Calculated properties

Calculations on Sc2YInO6 (space group R3) with DFT-LDA yield an average volume per atom of 12 Å3/atom.